crystal  space group  case  theory  remark  result
C4H8N10O8  P-1  -1.6% biaxial strain in the (010) plane  r²SCAN+rVV10  doubtful  direction-averaged hole mass m_h (harmonic mean) 4.905 m0
Pb2FeNbO6  Fm-3m  -  LDA  not the ground state; doubtful: it includes the strain energy of another functional's geometry  ΔE_f -2.02 eV per atom
Ba4Hf3O10  I4/mmm  -1% uniaxial strain along [001]  r²SCAN  -  average electron effective mass 0.51 m0
ordered Sn0.5Si1.5O3  R3  on the lattice of SnGe3O6  DD-PBE0  -  theoretical E_g^dir 3.314 eV